DFT (PBEsol) gives Hf2VW in Fm-3m an elastic stiffness coefficient c12 of 124.6 GPa, an elastic stiffness coefficient c44 of 51.93 GPa, a largest atomic spin magnetic moment of 1.997 μB, a Poisson's ratio (Hill) of 0.360, a polycrystalline P-wave velocity of 3.930 km s⁻¹ and a transverse wave speed cT in a polycrystalline solid of 1.835 km s⁻¹. WC gives Mn2Ge in P63/mmc (+1% biaxial strain in (0001), no Poisson relaxation) a magnetization M of 1.81 μB/atom. MACE-MPA-0+D3(BJ) (machine-learned potential) predicts that TeAsCl in P63mc has a lowest zone-center optical phonon frequency (negative if imaginary) of 20.28 cm⁻¹. PET-MAD-S 1.6 (machine-learned potential) gives CaInSnH in P3m1 a volume per atom of 23.0 Å3/atom. DFT (PBEsol) gives Ba3Sr in I4/mmm a basal-plane ρλ of 29.75 10⁻¹⁶ Ω m² and a c-axis resistivity scaling figure of merit (ρ0λ) of 25.41 10⁻¹⁶ Ω m². DFT (PBEsol) gives TaNb6Pd in Pm-3 a volume per atom of 17.4 Å3/atom. HISS predicts that Ba2CaB2Se6 in C2/m has a volume per atom of 27.6 Å3/atom. DFT (PBEsol) gives Tl2HSBr in P21/m (uniaxially strained by -1% along [100]) a static εr of 31.3.